1. ordered Mg0.25Hg0.75Se0.5Te0.5 in P3m1: B3LYP theoretical smallest direct gap 0.318 eV
2. Sr3Ca5Ni2S12 in R32, -1.6% biaxial strain in the (11-20) plane: DFT (PBEsol) (remark: doubtful: the gap is so narrow that the bands may be inverted) hole mass (harmonic mean over directions) 0.626 m_e